crystal	space group	functional	volume [Å³/atom]
PdAuIn2	P-3m1	HSE12	21.4
AgMnInS3	P1	N12	22.3
PdIrGe	P6_3mc	HSE06	15.0
Sc2SnAs	R-3m	MS-PBEl	22.9